DFT results

the second transition state in the aqueous cleavage of the Si-O bond of SiH(OSiH3)2-OSiH3 (a cluster model of hydrogen silsesquioxane) by acid hydrolysis with H3O⁺, 3 further explicit waters, etchant at 1 mol/L, associative path; at this point: Si-O breaks and H transfer by ωB97M-V/SMD//B3LYP-D4 → bond order (Wiberg) of the Si–O linkage to the departing fragment 0.28, intrinsic atomic orbital (IAO) charge on the Si center 1.64 e, IAO charge on the leaving O -0.85 e
first intermediate in NH₃-induced Si–O bond rupture in water for a Si(OSiH₃)F₂–OSiH₃ cluster representing SiO₂, 3 further explicit waters, etchant at 1 mol/L, associative path; at this point: adduct by ωB97M-V/SMD//B3LYP-D4 → bond order (Wiberg) of the Si–O linkage to the departing fragment 0.70, intrinsic atomic orbital (IAO) charge on the Si center 1.94 e, IAO charge on the leaving O -1.02 e, Wiberg bond index (WBI) for the new Si-N bond 0.47
the first transition state in the aqueous cleavage of the Si-O bond of Si(OPO(OH)2)(OSiH3)2-OSiH3 (a cluster model of SiO2) by HF with H3O⁺, 3 further explicit waters, etchant at 1 mol/L, its parts already together, associative path; at this point: Si-F forms and H transfer by ωB97M-V/SMD//B3LYP-D4 → bond order (Wiberg) of the Si–O linkage to the departing fragment 0.62, intrinsic atomic orbital (IAO) charge on the Si center 1.92 e, IAO charge on the leaving O -0.99 e, Wiberg index for the partially formed Si-F bond 0.18
the fourth transition state in the aqueous cleavage of the Si-O bond of SiF3-OSi(NH2)3 (a cluster model of silicon oxynitride) by OH⁻, 3 further explicit waters, etchant at 1 mol/L, associative path; at this point: H transfer by ωB97M-V/SMD//B3LYP-D4 → bond order (Wiberg) of the Si–O linkage to the departing fragment 0.53, intrinsic atomic orbital (IAO) charge on the Si center 1.92 e, IAO charge on the leaving O -1.02 e
the second intermediate in the aqueous cleavage of the Si-O bond of Si(OH)2-O in the ring Si(OH)2O(SiH2O)2 (a cluster model of strained SiO2) by water, 3 further explicit waters, in pure water, associative path; at this point: adduct by ωB97M-V/SMD//B3LYP-D4 → bond order (Wiberg) of the Si–O linkage to the departing fragment 0.66, intrinsic atomic orbital (IAO) charge on the Si center 1.86 e, IAO charge on the leaving O -1.02 e
first intermediate in the aqueous cleavage of the Si-O bond of Si(OH)3-OH by NH3, 3 further explicit waters, etchant at 1 mol/L, associative path; at this point: adduct by ωB97M-V/SMD//B3LYP-D4 → bond order (Wiberg) of the Si–O linkage to the departing fragment 0.59, intrinsic atomic orbital (IAO) charge on the Si center 1.86 e, IAO charge on the leaving O -0.90 e, Wiberg bond index (WBI) for the new Si-N bond 0.40
second intermediate in the aqueous cleavage of the Si-O bond of SiF3-OB(OH)3⁻ (a cluster model of borosilicate glass) by HF2⁻, 3 further explicit waters, etchant at 1 mol/L, associative path; at this point: adduct by ωB97M-V/SMD//B3LYP-D4 (remark: continuum solvation is poor at so high a charge) → bond order (Wiberg) of the Si–O linkage to the departing fragment 0.45, intrinsic atomic orbital (IAO) charge on the Si center 1.98 e, IAO charge on the leaving O -0.74 e
first intermediate in the aqueous cleavage of the Si-O bond of Si(OH)2F-OSi(OH)3 (a cluster model of SiO2) by acid hydrolysis with H3O⁺, 3 further explicit waters, etchant at 1 mol/L, associative path; at this point: adduct by ωB97M-V/SMD//B3LYP-D4 → bond order (Wiberg) of the Si–O linkage to the departing fragment 0.68, intrinsic atomic orbital (IAO) charge on the Si center 1.95 e, IAO charge on the leaving O -1.02 e
first transition state in the aqueous cleavage of the Si-O bond of Si(OH)3-OH by H2O2 (keeping its O-O bond), 3 further explicit waters, etchant at 1 mol/L, associative path; at this point: Si-O forms and H transfer by ωB97M-V/SMD//B3LYP-D4 → bond order (Wiberg) of the Si–O linkage to the departing fragment 0.66, intrinsic atomic orbital (IAO) charge on the Si center 1.88 e, IAO charge on the leaving O -0.88 e, Wiberg index for the partially formed Si-O bond 0.37
first transition state in the aqueous cleavage of the Si-O bond of Si(NH2)2(OH)-OSiH3 (a cluster model of silicon oxynitride) by water (helped by H3PO4), 3 further explicit waters, etchant at 1 mol/L, associative path; at this point: Si-O forms and H transfer by ωB97M-V/SMD//B3LYP-D4 (remark: the vibrations don't confirm a saddle) → bond order (Wiberg) of the Si–O linkage to the departing fragment 0.71, intrinsic atomic orbital (IAO) charge on the Si center 1.82 e, IAO charge on the leaving O -1.02 e, Wiberg index for the partially formed Si-O bond 0.28
intermediate in the aqueous cleavage of the Si-O bond of SiH3-OSiH3 (a cluster model of hydrogen silsesquioxane) by water, 3 further explicit waters, in pure water, associative path; at this point: adduct by ωB97M-V/SMD//B3LYP-D4 → bond order (Wiberg) of the Si–O linkage to the departing fragment 0.44, intrinsic atomic orbital (IAO) charge on the Si center 1.00 e, IAO charge on the leaving O -1.03 e
second transition state in the aqueous cleavage of the Si-O bond of Si(OH)2F-OSi(OH)3 (a cluster model of SiO2) by water (helped by H2PO4⁻), 3 further explicit waters, etchant at 1 mol/L, associative path; at this point: 2 H transfers by ωB97M-V/SMD//B3LYP-D4 → bond order (Wiberg) of the Si–O linkage to the departing fragment 0.65, intrinsic atomic orbital (IAO) charge on the Si center 1.91 e, IAO charge on the leaving O -1.03 e
second transition state in the aqueous cleavage of the Si-O bond of Si(OH)-O at a corner of the prism Si6O9, on the edge between its two triangles, whose other corners bear H (a cluster model of SiO2) by HF2⁻, 3 further explicit waters, etchant at 1 mol/L, associative path; at this point: Si-F forms and H transfer by ωB97M-V/SMD//B3LYP-D4 → bond order (Wiberg) of the Si–O linkage to the departing fragment 0.58, intrinsic atomic orbital (IAO) charge on the Si center 1.87 e, IAO charge on the leaving O -1.01 e, Wiberg index for the partially formed Si-F bond 0.20
INT2 for Si–O bond cleavage in SiF₃-OSiH₃ (SiO₂ cluster model) by aqueous HF₂⁻, 3 further explicit waters, etchant at 1 mol/L, associative path; at this point: adduct by ωB97M-V/SMD//B3LYP-D4 → bond order (Wiberg) of the Si–O linkage to the departing fragment 0.49, intrinsic atomic orbital (IAO) charge on the Si center 1.99 e, IAO charge on the leaving O -0.98 e
the first transition state in the aqueous cleavage of the Si-O bond of Si(OH)3-OPO(OH)2 (a cluster model of phosphosilicate glass) by acid hydrolysis with H3O⁺, 3 further explicit waters, etchant at 1 mol/L, associative path; at this point: Si-O forms by ωB97M-V/SMD//B3LYP-D4 → bond order (Wiberg) of the Si–O linkage to the departing fragment 0.60, intrinsic atomic orbital (IAO) charge on the Si center 1.92 e, IAO charge on the leaving O -0.97 e, Wiberg index for the partially formed Si-O bond 0.17
the third transition state in the aqueous cleavage of the Si-O bond of SiF2-O in the ring SiF2O(SiH2O)3 (a cluster model of SiO2) by HF2⁻, 3 further explicit waters, etchant at 1 mol/L, associative path; at this point: H transfer by ωB97M-V/SMD//B3LYP-D4 → bond order (Wiberg) of the Si–O linkage to the departing fragment 0.42, intrinsic atomic orbital (IAO) charge on the Si center 1.95 e, IAO charge on the leaving O -0.90 e
third intermediate in the aqueous cleavage of the Si-O bond of Si(OSi(OH)3)F2-OSi(OH)3 (a cluster model of SiO2) by F⁻, 3 further explicit waters, etchant at 1 mol/L, associative path; at this point: adduct by ωB97M-V/SMD//B3LYP-D4 → bond order (Wiberg) of the Si–O linkage to the departing fragment 0.47, intrinsic atomic orbital (IAO) charge on the Si center 1.92 e, IAO charge on the leaving O -0.98 e
third intermediate in the aqueous cleavage of the Si-O bond of Si(NH2)2(OH)-OSiH3 (a cluster model of silicon oxynitride) by HF2⁻, 3 further explicit waters, etchant at 1 mol/L, associative path; at this point: adduct by ωB97M-V/SMD//B3LYP-D4 → bond order (Wiberg) of the Si–O linkage to the departing fragment 0.53, intrinsic atomic orbital (IAO) charge on the Si center 1.82 e, IAO charge on the leaving O -1.02 e, Wiberg bond index (WBI) for the new Si-F bond 0.49
intermediate in the aqueous cleavage of the Si-O bond of SiH2(OH)-OSiH3 (a cluster model of hydrogen silsesquioxane) by water, 3 further explicit waters, in pure water, associative path; at this point: adduct by ωB97M-V/SMD//B3LYP-D4 → bond order (Wiberg) of the Si–O linkage to the departing fragment 0.44, intrinsic atomic orbital (IAO) charge on the Si center 1.36 e, IAO charge on the leaving O -0.98 e
first intermediate in the aqueous cleavage of the Si-O bond of Si(OPO(OH)2)(OSiH3)2-OSiH3 (a cluster model of SiO2) by HF2⁻, 3 further explicit waters, etchant at 1 mol/L, associative path; at this point: adduct by ωB97M-V/SMD//B3LYP-D4 → bond order (Wiberg) of the Si–O linkage to the departing fragment 0.54, intrinsic atomic orbital (IAO) charge on the Si center 1.90 e, IAO charge on the leaving O -0.99 e, Wiberg bond index (WBI) for the new Si-F bond 0.47
the second intermediate in the aqueous cleavage of the Si-O bond of Si(OH)2-O in the ring Si(OH)2O(SiH2O)3 (a cluster model of SiO2) by H3PO4, 3 further explicit waters, etchant at 1 mol/L, associative path; at this point: adduct by ωB97M-V/SMD//B3LYP-D4 → bond order (Wiberg) of the Si–O linkage to the departing fragment 0.31, intrinsic atomic orbital (IAO) charge on the Si center 1.88 e, IAO charge on the leaving O -0.84 e
third intermediate in the aqueous cleavage of the Si-O bond of Si(OH)3-OSiH3 (a cluster model of SiO2) by water (helped by H3PO4), 3 further explicit waters, etchant at 1 mol/L, associative path; at this point: adduct by ωB97M-V/SMD//B3LYP-D4 → bond order (Wiberg) of the Si–O linkage to the departing fragment 0.34, intrinsic atomic orbital (IAO) charge on the Si center 1.88 e, IAO charge on the leaving O -0.84 e
first intermediate in the aqueous cleavage of the Si-O bond of SiF2-O in the ring SiF2O(SiH2O)3 (a cluster model of SiO2) by F⁻, 3 further explicit waters, etchant at 1 mol/L, associative path; at this point: adduct by ωB97M-V/SMD//B3LYP-D4 → bond order (Wiberg) of the Si–O linkage to the departing fragment 0.66, intrinsic atomic orbital (IAO) charge on the Si center 1.99 e, IAO charge on the leaving O -1.01 e
second transition state in the aqueous cleavage of the Si-O bond of SiF3-OGe(OH)3 (a cluster model of SiGe's oxide) by acid hydrolysis with H3O⁺, 3 further explicit waters, etchant at 1 mol/L, associative path; at this point: H transfer by ωB97M-V/SMD//B3LYP-D4 → bond order (Wiberg) of the Si–O linkage to the departing fragment 0.71, intrinsic atomic orbital (IAO) charge on the Si center 2.03 e, IAO charge on the leaving O -0.97 e